First-principles data

An O atom (bonded to 2 In, 1 Ga and 1 Zn; 3.19 Å from the defect) at an O vacancy holding one H (charge -1; as H on metal; the missing O was bonded to 3 In and 1 Zn; nearest metals Zn at 1.5 Å, Zn at 1.7 Å, Zn at 1.8 Å, Zn at 2.4 Å and Zn at 3.2 Å) in glassy InGaZnO₄ was studied in r2SCAN meta-GGA (remark: not checked against measurements; a learned potential made the glass; metals trap two of the electrons, and in HSE06 such forms are almost never as stable as charge +1; includes a lasting rearrangement of the glass; without the cell's charged background, about 0.2 eV higher per unit of positive charge; with the core hole its sign may differ), where its initial-state chemical shift of the O 1s binding energy from its mean in the defect-free film equals 0.18 eV and its O 1s binding energy shift without final-state effects, relative to the same atom in the absence of the defect equals -0.06 eV.